formula; symmetry; system; theory; remark; result
Ir(acac)(CO)2 adsorbed on Ir(211) precovered with 6.6 CH3 per nm²; -; 1.82 nm² cell, acac: acetylacetonate; rev-vdW-DF2; -; "net adsorbate charge (Bader partitioning of the electron density) -0.52 e; Δφ on adsorption 0.07 eV; top harmonic vibrational frequency of the adsorbed species 3110 1/cm"
substitutional zirconium on an tantalum site in a-Ru37Ta37N26; -; mean over sites; DFT-r2SCAN; a learned potential made the glass; "electrons lost by Zr according to Bader charge analysis 1.87 e; atomic volume of Zr from Bader analysis 12.3 Å³; magnetic moment per Zr atom 0 μ_B; separation of the zirconium atom from its closest neighbor 2.14 Å"
Mo(CO)6* + O* → Mo(CO)5* + CO2* on Mo(321) (10.8 O/nm² precoverage); -; 1.67 nm² cell; RPBE//rev-vdW-DF2; "the barrier may be too high, as the path starts above the reactants' lowest state; it binds differently on the clean surface; the clean surface's cell may differ in width"; transition-state energy relative to that on the clean surface, both referenced to the gas phase 6.11 eV
amorphous Ga2O3; -; O atom (neighbours Ga at 1.84 Å (which has 4 O), Ga at 1.88 Å (5 O), Ga at 1.89 Å (4 O)), defect-free, quenched sample 5, 1 eV broadening, energy scale calibrated to ZnO's measured peak; r2SCAN with a full core hole; "such values missed their lab check; a learned potential made the glass"; "O K-edge absorption onset at a cross section of 0.25 Mb 533.41 eV; intensity-weighted mean energy of the O K-edge absorption (528–548 eV) 538.68 eV; E_peak (O K-edge XAS, peak 1 of 3) 535.2 eV; O K-edge absorption peak energy (2nd of 3 peaks) 538.1 eV; O K-edge XANES peak position (peak 3 of 3) 544.8 eV"
a single Bi adatom on Fe(100); -; -; r2SCAN+rVV10; this method missed its lab check on metal adatoms; E_ads (vs. isolated atom, negative = bound) -4.039 eV
transfer of one iodine atom from AlI3* to the surface, leaving AlI2*, on Cl-modified Al3Sc(111) (Al/Sc-terminated, 8.6 preadsorbed Cl/nm²); -; 1.16 nm² cell; optB88-vdW//rev-vdW-DF2; "the same calculation in rev-vdW-DF2 missed its lab check on clean surfaces' barriers; the saddle has no imaginary mode on a rigid slab; it binds differently on the clean surface"; transition-state energy relative to that on the clean surface, both referenced to the gas phase 2.50 eV
cadmium-doped wurtzite ZnO (25% of cation sites); -; (0001) film at +2% biaxial strain, one quasi-random Zn36Cd12O48 cell, lowest unconstrained path found for polarization reversal in 48 formula units; DFT-r2SCAN; not checked against measurements; ferroelectric switching barrier 46.2 meV per formula unit
rutile SnO2; P42/mnm, no. 136; (Ta_Sn + Zn_Sn) complex, charge +1, spin 1, about C1 symmetry, nucleus: Zn with 4 O at 1.94 to 2.22 Å, part of the defect, 2.31 Å from the atom with the most spin; DFT-HSE06; -; "⁶⁷Zn quadrupolar coupling constant CQ 22.7 MHz; asymmetry parameter of the electric-field-gradient (EFG) tensor 0.37; ∫(ρ↑ − ρ↓) dV over the atom's Voronoi cell -0.004 electrons; s-orbital spin population in the atom's PAW sphere -0.003 electrons; p contribution to the site's PAW-sphere spin magnetisation -0.005 electrons; integrated d spin density inside the atomic PAW sphere 0.006 electrons"
(V_O + H) complex near the interface of a HfO2/SiO2 stack on a Si(001) substrate (model 2); -; 0.0 Å into the Si from interface 1, the upper (001) face of Si against SiO2; DFT-r2SCAN; "one site in one model; the same calculation in HSE06 missed its lab check"; Et − Ev (+1/-1), Si 0.60 eV
α-cristobalite SiO2(101) with a single-silanol density of 4.9 nm⁻²; -; "reaction O-SiHCl2* + OH → O-SiCl2* + H2O (hydrogen abstraction by a radical; following O-H* + SiHCl3 → O-SiHCl2* + HCl; the grafted Si is bonded to one O of the surface), 1.63 nm² cell"; transition-state theory on HSE06-D3(BJ)//r2SCAN+rVV10 with a ωB97M-V cluster correction; "not checked against measurements; a higher saddle may lie on the way; depends by tenths of an eV on whether the radical is hydrogen-bonded; depends on whether the radical takes a hydrogen bond; the saddle covers only a later part of the step"; "log10 of the rate constant of crossing the barrier in s⁻¹ from the start of the path at 100 °C -6.7; log10 of the rate constant of crossing the barrier in s⁻¹ from the start of the path at 200 °C -2.8; log10 of the rate constant of crossing the barrier in s⁻¹ from the start of the path at 300 °C -0.2; log10 of the rate constant of crossing the barrier in s⁻¹ from the start of the path at 400 °C 1.5"
amorphous In-Ga-Zn oxide (In:Ga:Zn = 2:3:1); -; "O atom (bonded to 3 Ga; 2.73 Å from the defect) at an O vacancy (charge +2; the missing O was bonded to 1 In and 2 Ga; nearest metals Ga at 2.0 Å, In at 2.0 Å, Ga at 3.0 Å, Ga at 3.1 Å and Ga at 3.5 Å)"; HSE06 on r2SCAN geometries; "such values missed their lab check; a learned potential made the glass; the sign means little, as η is near 1"; C_Q (e²qQ/h) of ¹⁷O 2.87 MHz
ordered Hf0.5Zr0.5O2; Pc, no. 7; (La_Zr + W_Hf) complex, polar orthorhombic phase, Hf and Zr in alternate (001) planes, charge -2, spin 3/2, about C1 symmetry, nucleus: Hf with 7 O at 2.04 to 2.25 Å, 3.41 Å from the atom with the most spin; DD-PBE0 on HSE06 geometries; "hardly checked against measurements for such a metal; the isotropic part lacks core polarization"; "¹⁷⁷Hf Fermi contact hyperfine interaction 4.04 MHz; ¹⁷⁷Hf anisotropic hyperfine parameter b (A∥ = a + 2b) 0.17 MHz"
amorphous In-Ga-Zn oxide (In:Ga:Zn = 2:1:1); -; "O atom (neighbours Ga at 1.82 Å (which has 4 O), Zn at 2.08 Å (4 O), Zn at 2.09 Å (4 O), In at 2.26 Å (4 O); 2.1 Å from the defect) at an O vacancy (charge 0; the missing O was bonded to 1 In and 2 Ga; nearest metals In at 1.6 Å, Ga at 1.7 Å, Ga at 2.2 Å, Zn at 3.4 Å and Zn at 3.5 Å)"; LAK with a full core hole on r2SCAN geometries; "such values missed their lab check; a learned potential made the glass"; "O K-edge absorption onset shift relative to the same atom without the defect -0.43 eV; O K-edge absorption centroid shift relative to the same atom without the defect -0.06 eV"
Co on Cu sites at the coincidence-matched interface of TiN(001) with Al-terminated θ-CuAl2(001); -; substituting for Cu 2.2 Å from the interface plane, one solute atom per 0.72 nm², matched at 1:4 surface cells, rotated by 0°, TiN strained by 0.3% and 0.3%; DFT-r2SCAN; "not checked against measurements; an idealized interface, with no sites tried inside the TiN"; bulk-to-segregation-site energy difference for the solute, substitutional in bulk CuAl2 as reference (negative = exothermic segregation) -0.44 eV
polar orthorhombic (Pca21) ZrO2 with Ca on 6.25% of the cation sites and W on 6.25% of the cation sites; -; stress-free, one quasi-random Zr28Ca2W2O64 cell, uniform polarization reversal with the polar and spacer layers swapping roles; r2SCAN+rVV10; "this method missed its lab check; real films switch at far lower fields"; "Ec (intrinsic, max. path slope, forward) 6.0 MV/cm; backward intrinsic coercive field (maximum-slope estimate from the switching path) 8.9 MV/cm"
amorphous LaAlO3; -; reaction La-O + HBr → La-Br + H-O of one molecule with one La-O bond, at one 2.79 Å bond picked for a low transition state, with the attacked La bonded to 6 O, and the leaving O to 4 La at angles of 87°, 127° and 130° to the bond; PBE0-D3(BJ) on r2SCAN+rVV10 geometries; "the same calculation in r2SCAN+rVV10 missed its lab check on reaction energies; a learned potential made the glass; other bonds change too; the search is unsure in glasses with a metal; the molecule falls apart with no barrier; the attacked bond doesn't fully break"; ΔE_rxn (vs. free molecule + empty glass, negative = favourable) -1.29 eV
OH⁻ attack on the Si-Si bond of SiH2(NH2)-SiH3 in water (cluster model of silicon-rich silicon nitride); -; 3 further explicit waters, etchant at 1 mol/L, associative path; ωB97M-V/C-PCM//B3LYP-D4; this method missed its lab check; Gibbs energy ΔG of the post-reactive complex relative to the reactants at infinite separation (25 °C) -96.4 kJ mol⁻¹
a Ga vacancy near the interface of SiO2 on the polar faces of GaN; -; 3.9 Å into the GaN from interface 2, the N face, (000-1), of GaN against SiO2, at a site bonded to 4 N; DFT-HSE06; "one site in one model; the defect moves or rebonds away from this site; this method missed its lab check"; effective electron correlation energy, U_eff, of the defect in charge state 0 0.48 eV
2H-MoS2 (P63/mmc) with Nb on 3.12% of the Mo sites (5.8×10²⁰ cm⁻³); -; bulk layered crystal, periodic array of neutral dopants, at the undoped r2SCAN+rVV10 lattice, no spin-orbit coupling; HSE06 on r2SCAN+rVV10 geometries; this method missed its lab check; "optical (conductivity) effective mass of holes in the c direction (undoped host, RBA, same carrier density) 1.02 mₑ; hole optical effective mass perpendicular to c from the rigid bands of the pristine host at equal carrier density 0.711 mₑ"
inverse spinel Zn2SnO4; P4122, no. 91; F_i defect; DFT-r2SCAN; -; Bader charge of the F atom in charge state -1 -0.79 e
breaking of the silicon-silicon bond in Si(SiH3)F2-SiH3 (a molecular model of silicon) by the HF2⁻ ion in water; -; 6 further explicit waters, etchant at 1 mol/L, associative path; ωB97M-V/SMD//B3LYP-D4; "this method missed its lab check; rough, as its top isn't a saddle; B3LYP-D4 and ωB97M-V disagree, so the saddle may be misplaced"; "free energy of activation ΔG_act (25 °C, max. rise from reactants or any prior minimum) 41.1 kJ mol⁻¹; log10 of the Eyring rate constant per bond (s⁻¹) at 25 °C and 1 M etchant 5.6; log k2 (Eyring, per bond, k2 in M⁻¹ s⁻¹, 25 °C, infinite dilution) 5.6"
Ni3Al; Pm-3m; S trapped at a vacancy of Ni, S next to 8 Ni and 4 Al; DFT-r2SCAN; run without spin, though r2SCAN would give the crystal moments; "QTAIM atomic charge q(S) -0.97 e; V_Bader(S) 15.0 Å³"
GaN (space group P63mc) doped with 2.7×10²¹ cm⁻³ Sc (6.25% of the Ga sublattice); -; periodic array of neutral dopants, at the undoped r2SCAN lattice, no spin-orbit coupling; HSE06 on r2SCAN geometries; not checked against measurements; "number of mobile carriers per dopant in the bands of the host 0.00; calculated undoped host band gap 3.199 eV; calculated occupied–unoccupied gap of the doped cell on the sampled k-grid 3.397 eV"
BeO in the layered hexagonal phase, with the layers constrained to be flat; -; stress-free; r2SCAN+rVV10; -; "unit-cell parameter a 2.684 Å; lattice constant c 5.193 Å"
gas-phase oxidative addition IrCp + CH4 → IrH(CH3)Cp; -; -; ωB97X-D3(BJ); -; "Ir Hirshfeld charge (first reactant) 0.05 e; C–H bond length (reacting bond, second reactant) 1.10 Å; MBO of the reacting C–H bond in reactant 2 1.00; charge on the carbon centre in the second reactant by Hirshfeld partitioning -0.17 e"
wurtzite AlN; P63mc, no. 186; (Zn_Al + H_i) complex, net spin 0 μB at charge 0 and 1 μB at charge -1, in a metastable form at charge 0; DD-r2SCAN; one charge is never the lowest (negative U); "configuration coordinate displacement ΔQ for the 0/-1 transition 4.84 amu^½ Å; maximum atomic displacement between charge states 0 and -1 1.63 Å"
non-crystalline In-Ga oxide of metal composition In:Ga = 2:1; -; "O atom (bonded to 2 In and 1 Ga; 3.27 Å from the defect) (the lower in coupling of 2 such) at an O vacancy holding one H (charge -1; as H on metal; the missing O was bonded to 1 In and 2 Ga; nearest metals In at 1.7 Å, Ga at 1.9 Å, Ga at 2.4 Å, In at 3.2 Å and Ga at 3.4 Å)"; DFT-r2SCAN; "such values missed their lab check; a learned potential made the glass; it may ionize in a larger cell; metals trap two of the electrons, and in HSE06 such forms are almost never as stable as charge +1"; "C_Q (e²qQ/h) of ¹⁷O 4.64 MHz; EFG tensor asymmetry 0.50"
clean In0.5Ga0.5As(110); -; "etch step *InF + HF(g) → *InF-F + H (on 1 As) (HF splitting its H-F bond; once the site has reacted with 1 HF), 1.46 nm² cell"; r2SCAN+rVV10; "its k-points omit Γ, so the gap may be too wide; the alloy is an ordered stand-in"; calculated HOMO–LUMO gap of the thin slab before the step, including surface states 1.66 eV
hydroxylated hexagonal La2O3(0001) surface at a coverage of 10.0 OH nm⁻²; -; "C atom (in C5H7O2; bonded to 3 H and C; one of 2 alike) of reacted acetylacetone (enol) (split into C5H7O2 (on La) and H (on O)), coverage 0.83 per nm²"; PBEsol ΔSCF on r2SCAN+rVV10 geometries; "its lab check passed, but had no case like this; one of several forms of this termination; the surface is metastable, as it has a lower form; other products may be lower; a little less sure, as it converged slowly"; C 1s binding energy (referenced to the vacuum level of the adsorbate-free surface, calibrated to one measured line) 289.06 eV
amorphous indium gallium zinc oxide with an atomic ratio of In:Ga:Zn = 4:1:1; -; "O atom (bonded to 1 In, 1 Ga and 2 Zn; 3.11 Å from the defect) at an O vacancy (charge +2; the missing O was bonded to 2 In, 1 Ga and 1 Zn; nearest metals Zn at 2.2 Å, Ga at 2.3 Å, In at 2.5 Å, In at 2.5 Å and Ga at 3.2 Å)"; DFT-r2SCAN; "such values missed their lab check; a learned potential made the glass; includes a lasting rearrangement of the glass; the sign means little, as η is near 1"; "C_Q (e²qQ/h) of ¹⁷O -2.86 MHz; EFG tensor asymmetry 0.98"
gaseous MoO(Me-amd)2; -; name: bis(N,N'-dimethylacetamidinato)oxomolybdenum; binary-encounter-Bethe (BEB) theory on G0W0 levels//ωB97X-D3(BJ); not checked against measurements; "peak electron-impact total ionization cross section (TICS) 40.2 Å²; electron energy at the peak of the ionisation cross section 74 eV"
(La, Mo) co-doped monoclinic Hf0.5Zr0.5O2 (P21/c) with 12.5% La and 6.25% Mo on the cation sites; -; stress-free, one quasi-random Hf13Zr13La4Mo2O64 cell; DFT-r2SCAN; "not checked against measurements; the monoclinic phase is strongly distorted"; calculated band gap (counting any defect levels) 2.33 eV